Calculated properties

LAK on r2SCAN geometries run on amorphous Ga-Zn oxide (Ga:Zn = 1:1), Ga atom (bonded to 4 O; 3.13 Å from the defect) at interstitial H (charge +1; as a hydroxyl; nearest metals Ga at 2.2 Å, Zn at 2.4 Å, Zn at 2.5 Å, Zn at 2.6 Å and Ga at 2.7 Å) (remark: such values missed their lab check; a learned potential made the glass) finished: quadrupole coupling C_Q of ⁷¹Ga = -11.9 MHz
r2SCAN run on amorphous indium gallium zinc oxide with an atomic ratio of In:Ga:Zn = 1:3:6, Ga atom (bonded to 4 O at 1.82 to 1.89 Å), defect-free, quenched sample 1 (remark: such values missed their lab check; a learned potential made the glass; the sign means little, as η is near 1) finished: quadrupole coupling C_Q of ⁷¹Ga = 22.4 MHz, field-gradient asymmetry η = 0.92
HSE06 on r2SCAN geometries run on amorphous InGaZnO4, Ga atom (bonded to 4 O at 1.84 to 1.88 Å), defect-free, quenched sample 5 (remark: such values missed their lab check; a learned potential made the glass) finished: quadrupole coupling C_Q of ⁷¹Ga = 9.3 MHz
HSE06 on r2SCAN geometries run on Ga2O3 in the amorphous phase, Ga atom (bonded to 5 O; 2.89 Å from the defect) at an O vacancy holding two H (charge +2; as one H on metal and a hydroxyl; the missing O was bonded to 3 Ga; nearest metals Ga at 1.8 Å, Ga at 1.8 Å, Ga at 2.6 Å, Ga at 3.1 Å and Ga at 3.5 Å) (remark: such values missed their lab check; a learned potential made the glass) finished: quadrupole coupling C_Q of ⁷¹Ga = 18.1 MHz
LAK on r2SCAN geometries run on amorphous In-Ga-Zn oxide (In:Ga:Zn = 1:4:1), Ga atom (bonded to 6 O; 3.71 Å from the defect) at an O vacancy holding one H (charge +1; as H on metal; the missing O was bonded to 3 Ga; nearest metals Ga at 1.8 Å, Ga at 2.0 Å, Ga at 2.2 Å, Ga at 3.1 Å and Zn at 3.1 Å) (remark: such values missed their lab check; a learned potential made the glass) finished: quadrupole coupling C_Q of ⁷¹Ga = 4.5 MHz
HSE06 on r2SCAN geometries run on amorphous In-Ga oxide (In:Ga = 3:1), Ga atom (bonded to 5 O; 3.44 Å from the defect) at an O vacancy (charge +2; the missing O was bonded to 1 In and 2 Ga; nearest metals Ga at 2.1 Å, In at 2.3 Å, Ga at 2.8 Å, In at 3.4 Å and Ga at 3.4 Å) (remark: such values missed their lab check; a learned potential made the glass; includes a lasting rearrangement of the glass) finished: quadrupole coupling C_Q of ⁷¹Ga = 15.3 MHz
LAK on r2SCAN geometries run on amorphous In-Ga-O with In:Ga = 1:5, Ga atom (with a share of the trapped electrons; neighbours O at 1.98, 2.04, 2.04 and 2.05 Å; nearest metal Ga at 2.56 Å; 1.64 Å from the defect) at an O vacancy (charge 0; the missing O was bonded to 3 Ga; nearest metals Ga at 1.5 Å, Ga at 1.6 Å, Ga at 2.3 Å, In at 3.1 Å and Ga at 3.4 Å) (remark: such values missed their lab check; a learned potential made the glass) finished: quadrupole coupling C_Q of ⁷¹Ga = -9.6 MHz, field-gradient asymmetry η = 0.54
LAK on r2SCAN geometries run on amorphous indium gallium zinc oxide with an atomic ratio of In:Ga:Zn = 2:1:1, Ga atom (bonded to 5 O; to 4 O without the defect; 2.38 Å from the defect) at interstitial H (charge -1; as a hydroxyl; nearest metals Ga at 2.4 Å, In at 2.7 Å, In at 2.9 Å, Zn at 2.9 Å and In at 3.1 Å) (remark: such values missed their lab check; a learned potential made the glass; the structure isn't a minimum in HSE06; it may ionize in a larger cell; metals trap two of the electrons, and in HSE06 such forms are almost never as stable as charge +1; includes a lasting rearrangement of the glass) finished: quadrupole coupling C_Q of ⁷¹Ga = -16.9 MHz
LAK on r2SCAN geometries run on amorphous In-Ga-O with In:Ga = 1:1, Ga atom (bonded to 4 O; 3.98 Å from the defect) at interstitial H (charge -1; as H on metal; nearest metals Ga at 1.6 Å, In at 1.9 Å, Ga at 2.7 Å, In at 2.9 Å and Ga at 3.0 Å) (remark: such values missed their lab check; a learned potential made the glass; usually not the lowest form at this charge) finished: quadrupole coupling C_Q of ⁷¹Ga = 14.2 MHz
r2SCAN run on amorphous In-Ga-Zn oxide (In:Ga:Zn = 3:1:2), Ga atom (bonded to 4 O at 1.81 to 1.94 Å), defect-free, quenched sample 6 (remark: such values missed their lab check; a learned potential made the glass) finished: quadrupole coupling C_Q of ⁷¹Ga = 17.1 MHz, field-gradient asymmetry η = 0.23
r2SCAN run on amorphous In-Ga-Zn oxide (In:Ga:Zn = 1:3:2), Ga atom (bonded to 4 O at 1.84 to 1.86 Å), defect-free, quenched sample 5 (remark: such values missed their lab check; a learned potential made the glass) finished: quadrupole coupling C_Q of ⁷¹Ga = -10.5 MHz, field-gradient asymmetry η = 0.64
HSE06 on r2SCAN geometries run on amorphous indium gallium zinc oxide with an atomic ratio of In:Ga:Zn = 1:1:4, Ga atom (neighbours O at 1.84, 1.88 and 1.93 Å; H at 1.59 Å; nearest metal Zn at 3.02 Å; 1.59 Å from the defect) at interstitial H (charge -1; as H on metal; nearest metals Ga at 1.6 Å, In at 2.2 Å, Zn at 2.5 Å, In at 3.4 Å and Ga at 3.5 Å) (remark: such values missed their lab check; a learned potential made the glass; usually not the lowest form at this charge; includes a lasting rearrangement of the glass) finished: quadrupole coupling C_Q of ⁷¹Ga = 29.6 MHz, field-gradient asymmetry η = 0.65